Simulation summary

When a neutral Pt-on-Mg antisite in Mg2Pt6B in P4/mmm (36-atom cell) is calculated with r²SCAN, the density of states within about 0.4 eV of the Fermi level is 0.564 states/eV per atom.
When the point defect Ga_Ge in Mn2Ge (manganese germanide) in P63/mmc (1/12 substitution) is calculated with GGA-PBEsol, the density of states within about 0.4 eV of the Fermi level is 0.960 states/eV per atom, the spin polarisation near the Fermi level is -10.17 %, the net spin moment of the cell is 49.4 μB and the largest spin moment on one atom is 2.282 μB.
We ran optB88-vdW on CuInO3 (copper indium oxide) in R3m and found that its density of states within about 0.4 eV of the Fermi level is 0.384 states/eV per atom.
When the Zr-V-Ir compound ZrV5Ir2 in P-4m2 is calculated with MS1, the density of states within about 0.4 eV of the Fermi level is 0.738 states/eV per atom.
We ran HSE on the point defect Zr_Mg^0 in Mg-Zr-Rh-Ni compound MgZrRhNi in F-43m (32-atom supercell) and found that its density of states within about 0.4 eV of the Fermi level is 0.541 states/eV per atom.
We ran HISS on ZrSiP2 in Pm and found that its density of states within about 0.4 eV of the Fermi level is 0.047 states/eV per atom, its shear modulus (Hill average) is 98.17 GPa, its Young's modulus (Hill average) is 235.4 GPa and its Poisson's ratio (Hill average) is 0.199.
We ran TM on the point defect Hf_Nb (site 5 of 7) in Nb-Pd compound Nb13Pd3 in Amm2 (1/26 substitution) and found that its density of states within about 0.4 eV of the Fermi level is 0.924 states/eV per atom.
We ran HSE on the Rh-Au-Zn compound RhAu2Zn3 in P4/mmm and found that its density of states within about 0.4 eV of the Fermi level is 0.204 states/eV per atom, its shear modulus (Hill average) is 46.04 GPa, its Young's modulus (Hill average) is 124.1 GPa, its elastic constant C11 is 183.4 GPa, its elastic constant C12 is 111.0 GPa and its elastic constant C13 is 118.6 GPa.
When a neutral Al-on-Ni antisite in Pt3Ni2CuAl6 in Cmmm (24-atom cell) is calculated with GGA-PBEsol, the density of states within about 0.4 eV of the Fermi level is 0.288 states/eV per atom.
When the Ca-Pd-Bi compound Ca3Pd4Bi2 in C2/m is calculated with vdW-DF-cx, the density of states within about 0.4 eV of the Fermi level is 0.365 states/eV per atom.
We ran GGA-PBEsol on the Mg-Ni compound MgNi in P63/mmc and found that its density of states within about 0.4 eV of the Fermi level is 0.768 states/eV per atom.
When FeZnSnO4 (iron zinc tin oxide) in Imma is calculated with optPBE-vdW, the density of states within about 0.4 eV of the Fermi level is 0.346 states/eV per atom, the spin polarisation near the Fermi level is -93.85 % and the largest spin moment on one atom is 3.596 μB.
We ran HSE on the Ba-In-Bi compound BaIn3Bi2 in C2/m and found that its density of states within about 0.4 eV of the Fermi level is 0.330 states/eV per atom.
When the point defect In_Sb in Sc6Sb2P in P-62m (dopant: In, 25%) is calculated with LDA, the density of states within about 0.4 eV of the Fermi level is 1.242 states/eV per atom.
When the Ni-Au-In compound NiAuIn4 in P4/mmm is calculated with GGA-PBEsol, the density of states within about 0.4 eV of the Fermi level is 0.390 states/eV per atom.
When TiHf2TaSe8 (titanium hafnium tantalum selenide) in P2/m is calculated with HISS, the density of states within about 0.4 eV of the Fermi level is 0.247 states/eV per atom.